DFT results

| crystal | system | theory | remark | result |
|---|---|---|---|---|
| reaction MoCl4* + Al* → MoCl3* + AlCl* on the Mo(110) surface | - | optB88-vdW//rev-vdW-DF2 | this method puts whole depositions too far uphill | reaction energy (each species adsorbed separately) 0.54 eV |
| IrO(hfac)(a) → IrO(a) + hfac(a) on the iridium (111) surface | hfac: hexafluoroacetylacetonate | RPBE//rev-vdW-DF2 | this method puts whole depositions too far uphill | reaction energy (each species adsorbed separately) -0.91 eV |
| reaction dmap* → CH3N(CH3)CHCH(CH3)O* + H* on Si-terminated NiSi2(111) | dmap: 1-dimethylamino-2-propoxide | r2SCAN+rVV10//rev-vdW-DF2 | not checked against measurements | reaction energy (each species adsorbed separately) 0.58 eV |
| non-crystalline SiO2 with 4.1 surface OH groups per square nanometer | reaction [C5H13O2Si]* + Mo(cht)(CO)3 → [C5H13O2Si]Mo(cht)(CO)2* + CO (Mo(cht)(CO)3 = tricarbonyl(cycloheptatriene)molybdenum) at a full inhibitor layer of trimethoxy(propyl)silane (bound by Si(nPr)(OMe)3 + H* → SiC5H13O2* + CH4O; 2.8 per nm²), A = 1.45 nm² per cell | r2SCAN+rVV10 | not checked against measurements; one patch of a glass that a learned potential made; the slab has a lower form | reaction energy (from the separated reactants to the adsorbed products) 1.16 eV; reaction energy (from the separated reactants to the separated products) 1.33 eV |
| a-SiO2 with OH:Si = 1:6 (Si36O75H6 cell) | reaction Si-OH + HCl → Si-Cl + H2O of one molecule with one Si-OH bond, reaction at Si in 4-fold O coordination, cleaving a representative 1.62 Å bond to O that links 1 H and 1 Si at an angle of 115° | rev-vdW-DF2 on r2SCAN+rVV10 geometries | the same calculation in r2SCAN+rVV10 missed its lab check on reaction energies; the glass is a bond-switching model | reaction energy (from the free gas and the empty glass, with the by-product removed to the gas, negative if favourable) 0.30 eV |
| non-crystalline TiO2 with 4.1 surface OH groups per square nanometer | reaction O-H* + Hf(MeCp)2Me2 → O-Hf(MeCp)Me2* + MeCpH (Hf(MeCp)2Me2 = dimethylbis(methylcyclopentadienyl)hafnium), A = 1.46 nm² per cell | ωB97M-V//r2SCAN+rVV10 | not checked against measurements; one patch of a glass that a learned potential made | reaction energy (from the separated reactants to the separated products) -0.61 eV |
| H/GaN(0001) (adsorbed H outside the reacting site, 1 Sc atom in the nearest like top-layer site not bonded to it) | reaction NH2* + H* → NH3(g) (recombinative desorption) at two neighbouring top atoms (Ga-NH2 and Ga-H), H coverage of 3/4 monolayer, surface supercell of 1.05 nm² | RPBE//r2SCAN+rVV10 | not checked against measurements; the surface rearranged as it relaxed | reaction energy (to the separated products) 2.11 eV; reaction energy (to the adsorbed products, before desorption) 1.72 eV; desorption energy of the gaseous product 0.39 eV |
| cyclo[CCHCHCCHCH]* → CHCHCCHCHC* on W(110) | - | rev-vdW-DF2 | not checked against measurements | reaction energy (each species adsorbed separately) -1.43 eV |
| surface reaction CH2CHC_ads → CHCHC_ads + H_ads on single-crystal Ni(111) | - | optB88-vdW//rev-vdW-DF2 | not checked against measurements | reaction energy (each species adsorbed separately) 0.04 eV |
| clean Si(001)-2×1, calculated in a cell of four dimers | reaction Si2H6(g) → SiH3* + SiH3* (dissociative adsorption; the two halves go to facing atoms of two dimer rows) at whichever two nearby dimer atoms give the lowest path (bare Si and bare Si), A = 1.18 nm² per surface cell | rev-vdW-DF2//r2SCAN+rVV10 | not checked against measurements; a state with two lone dangling bonds may have a lower, spin-polarized form; its electronic state is in doubt | reaction energy (from the separated reactants to the product) -1.86 eV |
| dissociation of adsorbed AlH2(Me-amd) into adsorbed AlH2 and adsorbed Me-amd on Rh(111) | Me-amd: N,N'-dimethylacetamidinate | optB88-vdW//rev-vdW-DF2 | this method puts whole depositions too far uphill; a bond is so stretched that an adsorbate may be little more than its pieces | reaction energy (each species adsorbed separately) 0.60 eV |
| reaction CHCHC(C(C)(CH))CHCHC* → CHCHCCHCHC* + CHCC* on Ru(10-11) | - | optB88-vdW//rev-vdW-DF2 | not checked against measurements | reaction energy (each species adsorbed separately) -0.62 eV |
| loss of a C atom from CH2C* to the Cu(111) surface, leaving CH2* + C* | - | rev-vdW-DF2 | not checked against measurements | reaction energy (each species adsorbed separately) 2.36 eV |
| H-passivated Si(001)-(2×1) with nonrebonded SB step edges | reaction Cl(g) + H* → HCl(g) (abstraction by a radical) at a surface Si atom at a step's edge, A = 4.73 nm² per surface cell | HSE06-D3(BJ)//r2SCAN+rVV10 | not checked against measurements; other bonds change too | reaction energy (from the separated reactants to the separated products) -1.13 eV; reaction energy (from the separated reactants to the adsorbed products, before desorption) -1.40 eV; desorption energy of the gaseous product 0.27 eV |
| decomposition of chemisorbed or physisorbed CH3C to surface-bound CH2C and H on Al/Sc-terminated Al3Sc(111) | - | rev-vdW-DF2 | not checked against measurements | reaction energy (each species adsorbed separately) -0.08 eV |
| H* + TaBr5* → HBr* + TaBr4* on Al-terminated Al3Ta(110) | - | r2SCAN+rVV10//rev-vdW-DF2 | this method puts whole depositions too far uphill | reaction energy (each species adsorbed separately) 0.40 eV |